## Tl4PbTe3 (I4/mcm)
r2SCAN+rVV10 results
volumetric mass density: 9.05 g/cm3
atomisation energy per atom: 2.90 eV atom⁻¹
measured: density = 9.161 g/cm³ (tetragonal, calculated from measured lattice parameters, X-ray)

## monoclinic YBiIrSe5 (No. 12)
r2SCAN+rVV10 results
volumetric mass density: 7.81 g/cm3
energy relative to the most stable decomposition products: 110 meV per atom
atomisation energy per atom: 4.37 eV atom⁻¹

## orthorhombic LaAgMgSe3 (No. 38)
r2SCAN+rVV10 results
volumetric mass density: 5.72 g/cm3
energy relative to the most stable decomposition products: 39 meV per atom
atomisation energy per atom: 4.36 eV atom⁻¹
DOS at EF: 0.11 per eV per atom

## CoCu2GeAs3 (Pc)
r2SCAN+rVV10 results
volumetric mass density: 7.52 g/cm3
energy relative to the most stable decomposition products: 185 meV per atom
atomisation energy per atom: 3.77 eV atom⁻¹
DOS at EF: 0.22 per eV per atom

## monoclinic Bi2ZnZrO6 (No. 9)
r2SCAN+rVV10 results
volumetric mass density: 8.16 g/cm3
energy relative to the most stable decomposition products: 53 meV per atom
atomisation energy per atom: 5.08 eV atom⁻¹

## AlGe2N3 (Cc)
r2SCAN meta-GGA results
volumetric mass density: 4.80 g/cm3
energy relative to the most stable decomposition products: 245 meV per atom
atomisation energy per atom: 4.68 eV atom⁻¹

## orthorhombic SnGeO (No. 63)
r2SCAN+rVV10 results
volumetric mass density: 6.09 g/cm3
energy relative to the most stable decomposition products: 63 meV per atom
atomisation energy per atom: 4.37 eV atom⁻¹
DOS at EF: 0.03 per eV per atom

## orthorhombic RuV2O6 (No. 58)
r2SCAN+U results
volumetric mass density: 5.45 g/cm3
energy relative to the most stable decomposition products: 26 meV per atom

## rhombohedral Ni3TlBiS2 (No. 166)
r2SCAN meta-GGA results
volumetric mass density: 8.78 g/cm3
atomisation energy per atom: 3.76 eV atom⁻¹
DOS at EF: 0.584 per eV per atom

## tetragonal LiMgNiFeO4 (No. 119)
r2SCAN+U results
volumetric mass density: 4.83 g/cm3
energy relative to the most stable decomposition products: 7 meV per atom

## trigonal AgGaSnO2 (No. 164)
r2SCAN+rVV10 results
volumetric mass density: 7.67 g/cm3
energy relative to the most stable decomposition products: 199 meV per atom
atomisation energy per atom: 4.24 eV atom⁻¹
DOS at EF: 0.15 per eV per atom

## trigonal InGeSb (No. 156)
r2SCAN+rVV10 results
volumetric mass density: 5.57 g/cm3
energy relative to the most stable decomposition products: 127 meV per atom
atomisation energy per atom: 3.18 eV atom⁻¹
DOS at EF: 0.08 per eV per atom

## tetragonal YInHfTe5 (No. 107)
r2SCAN+rVV10 results
volumetric mass density: 7.26 g/cm3
energy relative to the most stable decomposition products: 334 meV per atom
atomisation energy per atom: 3.97 eV atom⁻¹
DOS at EF: 0.42 per eV per atom

## cubic NiSn2 (No. 225)
r2SCAN meta-GGA results
volumetric mass density: 8.17 g/cm3
atomisation energy per atom: 3.85 eV atom⁻¹
DOS at EF: 0.367 per eV per atom

## Ni16O15(OH)2 (P-1)
r2SCAN+U+rVV10 results
volumetric mass density: 6.51 g/cm3
energy relative to the most stable decomposition products: 39 meV per atom

## tetragonal Zn3O2 (No. 115)
r2SCAN meta-GGA results
volumetric mass density: 6.14 g/cm3
energy relative to the most stable decomposition products: 33 meV per atom
atomisation energy per atom: 3.30 eV atom⁻¹
DOS at EF: 0.06 per eV per atom

## CoO (C2221)
r2SCAN+U results
volumetric mass density: 6.41 g/cm3
measured: CoO (cubic, Fm-3m): density = 6.45 g/cm³ (298 K)

## trigonal Gd2Mg2O5 (No. 164)
r2SCAN meta-GGA results
volumetric mass density: 6.26 g/cm3
atomisation energy per atom: 6.15 eV atom⁻¹

## tetragonal Fe4CoB3 (No. 140)
r2SCAN meta-GGA results
volumetric mass density: 7.35 g/cm3
energy relative to the most stable decomposition products: 41 meV per atom
atomisation energy per atom: 5.46 eV atom⁻¹
DOS at EF: 0.66 per eV per atom

## rhombohedral Ba2SrGe2 (No. 148)
r2SCAN meta-GGA results
volumetric mass density: 4.59 g/cm3
energy relative to the most stable decomposition products: 49 meV per atom
atomisation energy per atom: 3.36 eV atom⁻¹
DOS at EF: 0.54 per eV per atom

## ε-Cu3Sn (Pmmn)
r2SCAN meta-GGA results
volumetric mass density: 9.16 g/cm3
energy relative to the most stable decomposition products: 32 meV per atom
atomisation energy per atom: 3.70 eV atom⁻¹
DOS at EF: 0.26 per eV per atom
measured: density = 8.9 g/cm³ (orthorhombic Cu3Ti type)

## ZrCo3Ge3 (Fmm2), no spin
r2SCAN meta-GGA results
volumetric mass density: 8.45 g/cm3
atomisation energy per atom: 4.77 eV atom⁻¹
DOS at EF: 0.508 per eV per atom

## trigonal HfNb3Fe8 (No. 156)
r2SCAN meta-GGA results
volumetric mass density: 8.98 g/cm3
energy relative to the most stable decomposition products: 9 meV per atom
atomisation energy per atom: 5.32 eV atom⁻¹
DOS at EF: 0.80 per eV per atom

## In3Mo4N8 (Pmma)
r2SCAN meta-GGA results
volumetric mass density: 8.13 g/cm3
atomisation energy per atom: 4.79 eV atom⁻¹
DOS at EF: 0.157 per eV per atom

## triclinic AgGeBr3 (No. 1)
r2SCAN+rVV10 results
volumetric mass density: 4.96 g/cm3
atomisation energy per atom: 2.83 eV atom⁻¹

## triclinic MgPO4 (No. 2), NM calculation
r2SCAN+U results
volumetric mass density: 2.93 g/cm3

## Ho2CrO5 (Pnma)
r2SCAN+U results
volumetric mass density: 7.45 g/cm3

## SrCuS2O6 (P-1)
r2SCAN meta-GGA results
volumetric mass density: 3.55 g/cm3
energy relative to the most stable decomposition products: 87 meV per atom
atomisation energy per atom: 4.63 eV atom⁻¹
DOS at EF: 0.17 per eV per atom

## monoclinic PtSi2As4 (No. 14)
r2SCAN+rVV10 results
volumetric mass density: 6.60 g/cm3
energy relative to the most stable decomposition products: 144 meV per atom
atomisation energy per atom: 4.18 eV atom⁻¹
DOS at EF: 0.07 per eV per atom

## monoclinic MgInSiN3 (No. 4)
r2SCAN meta-GGA results
volumetric mass density: 4.80 g/cm3
energy relative to the most stable decomposition products: 25 meV per atom
atomisation energy per atom: 4.78 eV atom⁻¹

## orthorhombic Sr2LuMn2FeO9 (No. 62)
r2SCAN+U results
volumetric mass density: 6.52 g/cm3
energy relative to the most stable decomposition products: 34 meV per atom
DOS at EF: 0.08 per eV per atom

## RhRu2O6 (P42/mnm)
r2SCAN meta-GGA results
volumetric mass density: 7.10 g/cm3
energy relative to the most stable decomposition products: -3 meV per atom
DOS at EF: 0.23 per eV per atom